Computed values

Mg₂ZnIn (No. 65); DFT-PBEsol (remark: doubtful); near-Fermi-level density of states (DOS, window half-width ≈ 0.2 eV) 0.327 states/eV per atom
Ba₂FeInO₆ (No. 225); PBEsol+U (remark: not the ground state); computed energy gap 0.0 eV
Mn₂RuSi (No. 216); DFT-r2SCAN (remark: doubtful: the run may have ended in a false, metastable or unconverged electronic or spin state; without LO-TO splitting); top zone-centre optical mode 303 1/cm
Ta2Mo2CN3 (Pmm2); DFT-PBEsol; Debye temperature (elastic) 640.4 K
Hf₂ScN (No. 194), +2.4% uniaxial strain along [11-20]; r2SCAN+SOC; near-Fermi-level density of states (DOS, window half-width ≈ 0.2 eV) 0.772 states/eV per atom
K2GeBr4 (C2/m), +1% biaxial strain in the (001) plane, other dimensions held; DFT-PBEsol; lowest zone-centre optic mode frequency (negative when imaginary) -36.62 1/cm; mean high-frequency relative permittivity 4.028; orientationally averaged refractive index in the long-wavelength limit 2.007
PtPd₂Zn (No. 47); DFT-HSE06; formation enthalpy -0.4 eV/atom
MnCo (Pm-3m); DFT-HSE06 (remark: doubtful); average volume per atom 14 A^3/atom
ScSbGa2O6 (Pcc2); DFT-r2SCAN; computed energy gap 2.7 eV
ScPtP (No. 187); PET-OMAD-S (machine-learned potential); average volume per atom 16 A^3/atom
La₄Y₂O₉ (No. 164); DFT-PBEsol; Debye temperature (elastic) 339.1 K
Si3C (P-3m1), +1% uniaxial strain along [11-20]; CHGNet 0.3.0 (machine-learned potential) (remark: doubtful: it relaxed to a cell whose proportions differ from the given one's by over 8%); lowest zone-centre optic mode frequency (negative when imaginary) 30.12 1/cm
ordered InP₀.₇₅Sb₀.₂₅ (No. 38); TASK; me* 0.08 mₑ
K₂TlAsBr₆ (No. 146); DFT-PBEsol; harmonic mean of the directional hole effective masses 0.230 mₑ; Hill shear modulus 5.67 GPa; Hill Young's modulus EH 15.30 GPa; C11 27.06 GPa; C12 16.28 GPa
NiCu₄ (No. 87); DFT-PBEsol; near-Fermi-level density of states (DOS, window half-width ≈ 0.2 eV) 0.428 states/eV per atom
AlGeTe₃ (No. 162), on the lattice of AlSiTe3; rVV10; lowest zone-centre optic mode frequency (negative when imaginary) 51.13 1/cm